Ba(N3)2 (barium diazide) (space group P2_1/m)
functional: LDA
volume: 14.9 A^3/atom